HSE predicts that Ti2N2ICl in No. 25 has a computed bandgap energy of 0.36 eV.

r2SCAN+rVV10 gives Sr2CoO3Cl in Pmmn a density of 4.93 g/cm^3, a decomposition energy ΔE_d (compound minus competing phases) of 10 meV/atom and an atomization energy per atom of 5.16 eV atom⁻¹.

GGA-PBE gives K2CrSe2 in Cmc21 a maximum local magnetic moment of 3.40 μ_B, a μ_0M_s of 0.00 T and an E(lowest non-FM order) − E(FM) of -3.3 meV per magnetic atom.

r²SCAN predicts that Na2FeO3 in No. 36 has a volume of 13.9 Å³ per atom.